amorphous InGaZnO$_{4}$ (a-InGaZnO$_{4}$), Ga atom (with a share of the trapped electrons; neighbours O at 1.86, 1.86 and 1.94 Å; nearest metal Ga at 2.46 Å; 3.51 Å from the defect) at an O vacancy holding one H (charge -1; as H on metal; the missing O was bonded to 2 In and 2 Zn; nearest metals In at 2.0 Å, Zn at 2.0 Å, In at 2.5 Å, Zn at 2.8 Å and Ga at 3.6 Å) / LAK ΔSCF on r2SCAN geometries (remark: not checked against measurements; a learned potential made the glass; it may ionize in a larger cell; metals trap two of the electrons, and in HSE06 such forms are almost never as stable as charge +1; without the cell's charged background, about 0.2 eV higher per unit of positive charge) / core-level Ga 2p binding-energy shift (relative to its element's mean in the defect-free film) -1.12 eV
substitutional Ge at the Mo site 1.7 Å below the Si-terminated (10$\bar{1}$1) surface of hexagonal MoSi$_{2}$, off-site relaxation of Ge / r2SCAN+rVV10 on rescaled rev-vdW-DF2 geometries (remark: the same calculation in rev-vdW-DF2 missed its lab check on pure metals) / substitution energy (Ge taken from solid Ge, Mo returned to solid Mo) 2.05 eV / segregation energy (from the like site 4.6 Å deep, negative if this site is favored) -3.00 eV
In,Ta co-doped antipolar orthorhombic Pbca HfO$_{2}$ with 6.25% In and 6.25% Ta on the cation sites, zero pressure, one Hf$_{28}$In$_{2}$Ta$_{2}$O$_{64}$ SQS / r2SCAN+rVV10 / mean Bader charge of In 2.04 e / mean Bader charge of Hf 2.73 e / mean Bader charge of Ta 3.05 e / mean Bader charge of O -1.35 e
c-C(CH$_{2}$CH$_{3}$)CH$_{2}$CH$_{2}$CHCHCH/Ru(10$\bar{1}$1) / rev-vdW-DF2 / zero-point energy change on adsorption -0.12 eV / net Bader charge on the adsorbate -0.34 e / work function change on adsorption (one adsorbate per 0.93 nm²) -1.23 eV / highest harmonic wavenumber of the adsorbate 3023 cm-1
gaseous NiH(acac), name: (acetylacetonato)hydridonickel / B2GP-PLYP-D3(BJ)//ωB97X-D3(BJ) (remark: the singlet is spin-contaminated, so the true gap may differ much) / electronic energy of the singlet relative to the triplet 0.45 eV
gas-phase dissociative ionization e⁻ + OEt → MeCHO⁺ + H + 2 e⁻, parent molecule: ethoxyl radical / B2GP-PLYP-D3(BJ)//ωB97X-D3(BJ) (remark: not checked against measurements; a structure keeps a stray imaginary mode) / thermochemical threshold energy at 0 K 10.79 eV
bare IrO2(110), surface O atom (bonded to 3 Ir; 1.1 Å below the surface's top heavy atom; one of 12 alike) / r2SCAN+rVV10 (remark: the thin slab distorts) / shortest bond length O-Ir 1.95 Å / longest bond length O-Ir 2.00 Å
atomic O adsorbed on the clean GaN(10$\bar{1}$0) surface, coverage of 1.01 nm⁻² / r2SCAN+rVV10 / shortest bond from adsorbate O to surface Ga 1.83 Å / shortest bond from adsorbate O to surface N 1.52 Å
first transition state in the aqueous cleavage of the Si-Si bond of SiH(SiH3)(OH)-SiH3 (a cluster model of silicon) by HF, 3 further explicit waters, etchant at 1 mol/L, associative path; at this point: Si-F forms and 2 H transfers / B3LYP-D4/C-PCM / Si-Si distance (bond to the leaving group) 2.345 Å / magnitude of the imaginary frequency 453 cm-1 / Si-F distance (forming bond) 2.070 Å / angle between the forming bond and the bond to the leaving group 83 degrees
Si(nPr)Cl3 adsorbed on Si(100)-(2×1), with one H on each dimer atom, adsorbed as the whole molecule, 0.85 per square nanometre / rev-vdW-DF2//r2SCAN+rVV10 (remark: not checked against measurements) / adsorption energy (negative if bound) -0.41 eV
the gas-phase dissociative ionization e⁻ + PGMEA → CH3CHOC(O)CH3⁺ + CH2OMe + 2 e⁻, parent molecule: 1-methoxy-2-propyl acetate / B2GP-PLYP-D3(BJ)//ωB97X-D3(BJ) (remark: this method's mean absolute error is over its lab check's limit) / thermochemical threshold energy at 0 K 10.09 eV
methylated a-SiO$_{2}$ (SiOCH model) with 2.8 Si-CH$_{3}$ and 1.4 OH per nm², reaction O-[C6H15Si]* + Ru(EtCp)2 → O-Ru(EtCp)* + [C6H15Si]EtCp (Ru(EtCp)2 = bis(ethylcyclopentadienyl)ruthenium) at a full inhibitor layer of (tert-butyl)(dimethylamino)dimethylsilane (bound by SiMe2(tBu)(NMe2) + H* → SiC6H15* + C2H7N; 0.7 per nm²), 10 Pa gas pressure, 1.45 nm² cell / transition-state theory on HSE06-D3(BJ)//r2SCAN+rVV10 (remark: not checked against measurements; a structure isn't fully relaxed; from a constrained structure, not a true saddle; one patch of a glass that a learned potential made; the final products' energy is unknown; the slab may have a lower form; with estimated vibrations) / log10 of the net rate per site in s⁻¹, ignoring competing reactions (150 °C) -33.3 / log10 of the net rate per site in s⁻¹, ignoring competing reactions (250 °C) -27.1 / log10 of the net rate per site in s⁻¹, ignoring competing reactions (350 °C) -23.0
isolated neutral Mn–Zr diatomic system, lowest state found, referenced to the free atoms / scalar-relativistic Hartree-Fock (remark: not checked against measurements) / interaction energy (1.2 Å apart) 42.53 eV / interaction energy (1.3 Å apart) 28.60 eV / interaction energy (1.4 Å apart) 19.89 eV / interaction energy (1.5 Å apart) 14.04 eV / interaction energy (1.6 Å apart) 10.23 eV / interaction energy (1.8 Å apart) 5.761 eV
Zn at the Σ19 (116)[1-10] symmetric tilt grain boundary in bcc Mo, substituting for Mo 1.6 Å from the boundary plane, one solute atom per 0.61 nm² / r2SCAN (remark: this method missed its lab check) / segregation energy from a substitutional site in bulk Mo (negative if bound) -0.47 eV
reaction Ti(N(CH3)2)(NH2)(Cp)* + H* → Ti(NH2)(Cp)* + HN(CH3)2* on N/Ti-terminated TiN(100) / harmonic transition-state theory on optB88-vdW//rev-vdW-DF2 (remark: the same calculation in rev-vdW-DF2 missed its lab check on barriers; the saddle is only one stage's, and another may be higher; DFT didn't follow the whole path) / log10 of the forward rate constant in s⁻¹ (200 °C, per site at unit coverages) -3.7 / log10 of the forward rate constant in s⁻¹ (300 °C, per site at unit coverages) -0.8 / log10 of the forward rate constant in s⁻¹ (400 °C, per site at unit coverages) 1.2 / log10 of the backward rate constant in s⁻¹ (300 °C, per site at unit coverages) 3.4
amorphous GaZnO_x (Ga/Zn = 1/1), Ga atom (bonded to 4 O at 1.80 to 1.87 Å), quenched structure 1, no defects / r2SCAN (remark: such values missed their lab check; a learned potential made the glass) / quadrupole coupling C_Q of ⁷¹Ga 16.5 MHz / field-gradient asymmetry η 0.71
the reactant complex of the gas-phase oxidative addition Ru(Me-amd)2(CO) + HCl → RuH(Me-amd)2Cl(CO), singlet; Me-amd: N,N'-dimethylacetamidinate / ωB97X-D3(BJ) / Cl-H distance (bond that the reaction breaks) 1.28 Å / Cl-H Mayer bond order (bond that the reaction breaks) 0.95 / Ru-Cl distance (bond that the reaction forms) 2.49 Å / Ru-Cl Mayer bond order (bond that the reaction forms) 0.42 / Ru-H distance (bond that the reaction forms) 3.08 Å / Ru-H Mayer bond order (bond that the reaction forms) 0.00
amorphous In-Ga-Zn oxide (In:Ga:Zn = 10:1:1), O atom (bonded to 2 In and 1 Ga; 3.00 Å from the defect) at an O vacancy (charge +2; the missing O was bonded to 3 In; nearest metals In at 2.3 Å, In at 2.5 Å, In at 3.0 Å, In at 3.2 Å and In at 3.5 Å) / LAK on r2SCAN geometries (remark: such values missed their lab check; a learned potential made the glass) / quadrupole coupling C_Q of ¹⁷O 5.02 MHz
Gd-doped antipolar orthorhombic Pbca Hf$_{0.5}$Zr$_{0.5}$O$_{2}$ with 6.25% Gd on the cation sites and 1.56% charge-compensating O vacancies on the O sites, in-plane lattice fixed to the polar phase's (111) plane at 0% biaxial strain, most stable orientation of this phase, one Hf$_{15}$Zr$_{15}$Gd$_{2}$O$_{63}$ special quasirandom structure / LDA (remark: not checked against measurements) / energy relative to the polar Pca21 film -11.6 meV per formula unit
amorphous In-Ga-Zn oxide (In:Ga:Zn = 3:2:1), Ga atom (bonded to 4 O; 3.20 Å from the defect) at interstitial H (charge -1; as H on metal; nearest metals In at 1.7 Å, Zn at 2.8 Å, In at 3.1 Å, Ga at 3.2 Å and Ga at 3.2 Å) / r2SCAN (remark: not checked against measurements; a learned potential made the glass; usually not the lowest form at this charge; without the cell's charged background, about 0.2 eV higher per unit of positive charge; with the core hole its sign may differ) / initial-state Ga 1s binding-energy shift (relative to its element's mean in the defect-free film) -0.27 eV / initial-state Ga 1s binding-energy shift (relative to the same atom without the defect) -0.16 eV
an adlayer of atomic Zn on Rh(111), 1.01 nm² cell / rev-vdW-DF2 (remark: not checked against measurements; lies above a mixture of thinner and denser layers in rev-vdW-DF2) / mean adsorption energy per adsorbate (negative if bound) (4.0 per nm²) -1.77 eV / mean adsorption energy per adsorbate (negative if bound) (6.0 per nm²) -1.81 eV / mean adsorption energy per adsorbate (negative if bound) (7.9 per nm²) -1.82 eV / mean adsorption energy per adsorbate (negative if bound) (9.9 per nm²) -1.86 eV / mean adsorption energy per adsorbate (negative if bound) (11.9 per nm²) -1.87 eV / mean adsorption energy per adsorbate (negative if bound) (13.9 per nm²) -1.91 eV
isolated neutral Ar–Os diatomic system, lowest electronic state found, classical scattering, repulsive part of the potential, vs. center-of-mass energy / scalar-relativistic MP2 (remark: not checked against measurements) / momentum-transfer cross section (at 100 eV) 4.13 Å² / momentum-transfer cross section (at 300 eV) 2.61 Å² / momentum-transfer cross section (at 1000 eV) 1.43 Å²
dissociative electron attachment to gas-phase WOS yielding WO⁻ + S / PBE0-D3(BJ)//ωB97X-D3(BJ) (remark: not checked against measurements; a ground state's spin is unsure) / thermochemical threshold energy at 0 K 3.89 eV
diamond-cubic Ge (Fd-3m), Ir on Ge's site, net spin 0 μB at charge +1 and 1 μB at charge 0 / HISS + one-dimensional multiphonon theory with HSE06 coupling (remark: the carrier changes its orbital on the way; from an extrapolated curve; other routes probably dominate; such values missed their lab check badly, and real capture can be far faster) / direct multiphonon capture cross-section at 300 K (electron capture at charge +1) 1e-22 cm²
SiH$_{2}$Cl$_{2}$* → SiHCl$_{2}$* + H* on Si-terminated C54-TiSi$_{2}$(111) with 8.8 Br/nm² preadsorbed, supercell area of 1.36 nm² / r2SCAN+rVV10//rev-vdW-DF2 (remark: not checked against measurements; the surface itself rearranges; the layer rearranges into a lower form than its reference; the layer rearranges into a higher form than its reference, and a lower one may exist; an adsorbed state may be short-lived; the layer has a lower arrangement that the search missed; the search may have missed a lower arrangement of the layer; may include a further rebuilding of the surface; the layer is metastable) / reaction energy (each species adsorbed separately) 0.53 eV
parallel-aligned BN homobilayer undergoing in-plane interlayer translation from Ab Bc to Ab Ca registry, 2 GPa out-of-plane compression, bottom-to-top site notation, anions capitalized / optB86b-vdW (remark: the same calculation in r2SCAN+rVV10 missed its lab check; sensitive to the choice of valence shells) / width of a shear domain wall (Frenkel-Kontorova model) 5.40 nm
amorphous InZnO_x (In/Zn = 1/1), In atom (bonded to 5 O at 2.08 to 2.24 Å), quenched structure 3, no defects / r2SCAN (remark: such values missed their lab check, which had only other elements; a learned potential made the glass) / quadrupole coupling C_Q of ¹¹⁵In 297 MHz / field-gradient asymmetry η 0.77
β-Si3N4(0001) with 6.0 NH2 and 6.0 NH per nm², Cl atom (bonded to Al; accepting an H bond from N; one of 2 alike) of intact adsorbed AlMeCl2, coverage 0.67 per nm² / r2SCAN+rVV10 / bond length Cl-Al 2.16 Å / hydrogen-bond length from H to its acceptor (accepted from N) 2.56 Å / height above the adsorbate-free surface's top heavy atom 2.4 Å
ordered Hf$_{0.5}$Zr$_{0.5}$O$_{2}$ (Pc), H interstitial complexed with F replacing O, polar orthorhombic phase, Hf and Zr in alternate (001) planes, charge 0, on the O site with 2 Zr at 2.04 to 2.16 Å and 1 Hf at 2.13 Å, atom: O with 2 Zr at 2.14 to 2.15 Å and 2 Hf at 2.16 to 2.27 Å, 4.3 Å from the defect / PBEsol ΔSCF on r2SCAN geometries (remark: such values missed their lab check) / core-level O 1s binding-energy shift (relative to the same site in the perfect crystal) 0.22 eV / core-level O 1s binding-energy shift (relative to the mean over O's sites in the perfect crystal) 0.45 eV
gas-phase dissociation Si(OH)(OMe)3 → Si(OH)(OMe)2 + OCH3 / B2GP-PLYP-D3(BJ)//ωB97X-D3(BJ) (remark: not checked against measurements) / bond dissociation energy at 0 K 5.31 eV
the gas-phase reaction NbCl5 + HF → NbFCl4 + HCl / ωB97M(2)//PBE0-D3(BJ) (remark: not checked against measurements; the barrier from the reactants' complex may be much higher) / activation enthalpy at 298 K (one step, from separated reactants) 3.2 kJ/mol
tetragonal (P42/nmc) Hf0.5Zr0.5O2 with Y on 3.12% of the cation sites, Ga on 3.12% of the cation sites and compensating vacancies on 1.56% of the O sites, stress-free, one quasi-random Hf15Zr15YGaO63 cell / HSE06 (remark: not checked against measurements; the tetragonal cell is distorted, and is tetragonal only on average) / computed band gap (counting any defect levels) 5.79 eV